Formula & Symmetry & Case & Theory & Electron affinity (EA) [eV] \\
\hline
(110) In2CaSr2As4 surface & C2/m, no. 12 & 8.1 Å thick film & HISS & 3.86 \\
Cd5S3Te2 & R3m & (11-20) surface, 4.3 Å film & optPBE-vdW & 3.90 \\
ZnSr2O2I2 & I4/mmm, no. 139 & 2D sheet, 1L & r²SCAN+D4 & 3.29 \\
(110) InLiK2As2 surface & Cmce, no. 64 & 14.8 Å thick film & r²SCAN & 2.67 \\